Calculated properties

* (102)-oriented tetragonal Cd2GeSiAs4 surface in I-4: r2SCAN+rVV10 surface formation energy 0.76 J/m2